Simulation summary

The band of the bend of OH bonded to Si (the lower in wavenumber of 2 such; one mode per cell) at the reacting site after the step Mg-O-H* + Hf(NMe2)4 → Mg-O-Hf(NMe2)3* + HNMe2 (earlier: MgCp2 binds at O-H and loses Cp as CpH, then H2O replaces the grafted group's Cp with OH, releasing CpH) on (101) surface of α-cristobalite SiO2 with 4.9 Q³ silanols/nm² (computational cell 1.6 nm² in area) was studied in PBEsol (remark: such values missed their lab check in r2SCAN+rVV10; the product may have lower forms), where its harmonic wavenumber equals 1027 cm-1.